Calculated properties

r2SCAN meta-GGA predicts that the (10-10) surface of Sr2MgH6 [P-3m1] (ending in H over Sr, from the bulk band edges) has a CBM depth below vacuum of -0.09 eV. r2SCAN+rVV10 gives Fe$_{2}$Rb$_{4}$S$_{5}$ (001) [#2] (S-terminated, with Rb beneath, from the bulk band edges) a CBM depth below vacuum of 2.51 eV. HSE06 hybrid DFT gives ilmenite-type O$_{3}$SnTi (0001) [#148] (Sn-terminated, with 3 O beneath, from the bulk band edges) a CBM depth below vacuum of 2.91 eV. r2SCAN meta-GGA predicts that the (101) surface of Ga2SiSe [I-42d] (ending in half a plane of Ga over Se, from the bulk band edges) has a CBM depth below vacuum of 3.60 eV.